Task: estimate the HSE06 result for hole transport in erbium oxyfluoride (R3̄m).
Answer: Seebeck coefficient (1e+18 cm⁻³ doping, 900 K) 817 μV K⁻¹, Seebeck coefficient (1e+19 cm⁻³ doping, 900 K) 619 μV K⁻¹, Seebeck coefficient (1e+20 cm⁻³ doping, 900 K) 420 μV K⁻¹ and Seebeck coefficient (1e+21 cm⁻³ doping, 900 K) 223 μV K⁻¹

Q: What does r²SCAN give for Mg2B2O5 (P21/c) (remark: without LO-TO splitting)?
A: The highest phonon wavenumber at q = 0 (without LO–TO splitting) is 1558 cm^-1.

Q: What does r²SCAN give for Ca₃NbO₆ (R3̄)?
A: The magnetization M is 0.1 μB per atom.

Task: estimate the PBEsol+U result for RuAsO₄ (I4₁md).
Answer: C11 475 GPa, C12 13.0 GPa, C13 136 GPa, C33 586 GPa, C44 111 GPa and C66 18.2 GPa

Task: estimate the HSE06 + SOC result for hole transport in AsOF (Cc).
Answer: Seebeck coefficient (1e+18 cm⁻³ doping, 600 K) 727 μV K⁻¹, Seebeck coefficient (1e+19 cm⁻³ doping, 600 K) 528 μV K⁻¹, Seebeck coefficient (1e+20 cm⁻³ doping, 600 K) 330 μV K⁻¹ and Seebeck coefficient (1e+21 cm⁻³ doping, 600 K) 139 μV K⁻¹

Q: What does r²SCAN give for TiSn₇O₁₆ (Immm)?
A: The a-axis CTE at 300 K is 3.4 ×10⁻⁶ K⁻¹, the b-axis CTE at 300 K is 4.0 ×10⁻⁶ K⁻¹ and the linear thermal expansion coefficient along the c axis at 300 K is 4.3 ×10⁻⁶ K⁻¹.

Q: What does r2SCAN and r2SCAN+rVV10 give for CuInSiSe₄ (I4̄)?
A: The maximum polar-mode LO frequency ω_LO is 432 cm^-1.

Task: estimate the r²SCAN result for sodium yttrium oxide (C2/c).
Answer: √⟨u²⟩ per Cartesian component for Na at 298 K 0.113 Å, √⟨u²⟩ per Cartesian component for Y at 298 K 0.065 Å and √⟨u²⟩ per Cartesian component for O at 298 K 0.078 Å